Task: estimate the HSE06@PBE result for Ga5NP4 (space group Imm2).
Answer: calculated band-gap energy 1.04 eV